Calculated properties

When an In dopant on a Ge site in full-Heusler Co2FeGe (sublattice concentration 1/8) is calculated with DFT-r2SCAN, the a-axis lattice constant is 5.731 Å, the average bond length at the dopant site (8 nearest neighbors) is 2.562 Å and the volumetric strain based on volume per atom is 1.422 %.

We ran DFT-r2SCAN on La2Ir2O7 [Fd-3m] and found that its a-axis lattice constant is 10.49 Å.

We ran DFT-r2SCAN on GaIn5N2As4 [No. 8] and found that its a-axis lattice constant is 20.86 Å, its b-axis length is 3.970 Å, its unit-cell edge length c is 7.013 Å, its ρ is 5.893 g/cm3, its mean nearest-neighbour (NN) spacing is 2.329 Å and its β (conventional cell) is 109.4 °.

When Pb substituting for Ag in AgCuZnGeTe4 [I-4] (1 in 4) is calculated with DFT-r2SCAN, the a-axis lattice constant is 6.210 Å, the unit-cell edge length c is 12.40 Å, the average bond length at the dopant site (4 nearest neighbors) is 3.058 Å and the volumetric strain based on volume per atom is 3.542 %.

We ran DFT-r2SCAN on a Nb dopant on a vanadium site in V2NAs [No. 194] (sublattice concentration 1/16) and found that its a-axis lattice constant is 3.098 Å, its unit-cell edge length c is 11.35 Å, its average bond length at the dopant site (3 nearest neighbors) is 2.152 Å and its volumetric strain based on volume per atom is 1.506 %.

When Cd5S4Te [No. 119] is calculated with DFT-r2SCAN, the a-axis lattice constant is 4.271 Å and the unit-cell edge length c is 29.77 Å.

When a Sb dopant on a Te site (site 2 of 3) in Cd6SSe2Te3 [No. 8] (with 11.1% antimony) is calculated with DFT-r2SCAN, the a-axis lattice constant is 16.61 Å, the b-axis length is 4.373 Å, the unit-cell edge length c is 10.69 Å, the average bond length at the dopant site (4 nearest neighbors) is 2.761 Å and the volumetric strain based on volume per atom is -0.294 %.

We ran DFT-r2SCAN on Ba2Bi2O2Te3 [C2/m] and found that its a-axis lattice constant is 14.70 Å, its b-axis length is 4.406 Å and its unit-cell edge length c is 10.09 Å.

When HfFePdAl [I-4m2] is calculated with DFT-PBEsol, the a-axis lattice constant is 4.359 Å and the unit-cell edge length c is 6.207 Å.

We ran DFT-r2SCAN on a Zn dopant on a Si site (next to 6 Ni and 2 Si) in platinum nickel silicide (PtNi3Si4) [No. 11] (sublattice concentration 1/16) and found that its a-axis lattice constant is 5.237 Å, its b-axis length is 3.406 Å, its unit-cell edge length c is 11.44 Å, its average bond length at the dopant site (8 nearest neighbors) is 2.532 Å and its volumetric strain based on volume per atom is 0.293 %.

We ran DFT-r2SCAN on In2GaBAs4 [Pm] and found that its a-axis lattice constant is 7.016 Å, its b-axis length is 3.989 Å and its unit-cell edge length c is 13.31 Å.

When IrCoNi4Al6 [Fmm2] is calculated with DFT-r2SCAN, the a-axis lattice constant is 5.707 Å, the b-axis length is 5.709 Å and the unit-cell edge length c is 17.69 Å.

When Nb2W5Mo5 intermetallic [No. 12] is calculated with DFT-r2SCAN, the a-axis lattice constant is 9.565 Å, the b-axis length is 4.496 Å and the unit-cell edge length c is 9.521 Å.

When a Fe dopant on an In site (site 5 of 8) in In8PAs7 [No. 8] (sublattice concentration 1/16) is calculated with DFT-r2SCAN, the a-axis lattice constant is 29.00 Å, the b-axis length is 4.273 Å, the unit-cell edge length c is 7.403 Å, the average bond length at the dopant site (4 nearest neighbors) is 2.467 Å and the volumetric strain based on volume per atom is -1.494 %.

We ran r²SCAN+D3(BJ) on a Ta dopant on a Nb site in niobium tungsten molybdenum selenide (Nb2WMoSe8) [No. 187] (sublattice concentration 1/6) and found that its a-axis lattice constant is 3.376 Å, its unit-cell edge length c is 25.86 Å, its average bond length at the dopant site (6 nearest neighbors) is 2.573 Å and its volumetric strain based on volume per atom is 0.033 %.

We ran DFT-r2SCAN on Co2PtNi [P4/mmm] and found that its a-axis lattice constant is 3.594 Å and its unit-cell edge length c is 3.729 Å.

We ran DFT-PBEsol on a Re dopant on a Fe site in L12 Fe3Ge (with 4.17% rhenium) and found that its a-axis lattice constant is 3.606 Å, its average bond length at the dopant site (12 nearest neighbors) is 2.589 Å and its volumetric strain based on volume per atom is 1.913 %.

When BaRuO4 [I41/a] is calculated with DFT-r2SCAN (remark: not the ground state), the a-axis lattice constant is 5.575 Å, the unit-cell edge length c is 12.88 Å, the ρ is 5.019 g/cm3, the mean nearest-neighbour (NN) spacing is 1.938 Å and the mean separation ⟨d⟩ between barium and its 8 closest neighbors is 2.758 Å.

We ran DFT-r2SCAN on a Si dopant on an In site in In2Hf4BN [No. 164] (sublattice concentration 1/8) and found that its a-axis lattice constant is 3.341 Å, its unit-cell edge length c is 14.55 Å, its average bond length at the dopant site (12 nearest neighbors) is 3.180 Å and its volumetric strain based on volume per atom is -1.487 %.

We ran DFT-HSE06 on a H dopant on an O site (site 3 of 3) in MgSeO4 [No. 62] (sublattice concentration 1/32) and found that its a-axis lattice constant is 9.151 Å, its b-axis length is 6.675 Å, its unit-cell edge length c is 4.965 Å, its average nearest-neighbor distance at the doped site is 1.497 Å and its volumetric strain based on volume per atom is 0.166 %.

We ran DFT-PBEsol on titanium silver telluride (Ti3AgTe6) [No. 148] and found that its a-axis lattice constant is 6.553 Å, its unit-cell edge length c is 20.35 Å, its ρ is 6.695 g/cm3, its mean nearest-neighbour (NN) spacing is 2.754 Å and its shortest interatomic distance is 2.735 Å.

When TaRu5 intermetallic [No. 189] is calculated with DFT-r2SCAN, the a-axis lattice constant is 4.763 Å, the unit-cell edge length c is 4.354 Å, the ρ is 13.33 g/cm3, the mean nearest-neighbour (NN) spacing is 2.685 Å and the shortest interatomic distance is 2.676 Å.

We ran DFT-HSE06 on Fe2Zn13S6Se9 [No. 1] (near configuration) and found that its a-axis lattice constant is 6.859 Å, its b-axis length is 9.697 Å, its unit-cell edge length c is 10.48 Å and its minimum Fe–Fe separation is 3.784 Å.

When a Hf dopant on a Ti site (3-fold site) in titanium aluminum carbide (Ti4AlC3) [No. 194] (with 4.17% hafnium) is calculated with DFT-r2SCAN, the a-axis lattice constant is 3.083 Å, the unit-cell edge length c is 23.61 Å, the average bond length at the dopant site (3 nearest neighbors) is 2.179 Å and the volumetric strain based on volume per atom is 0.811 %.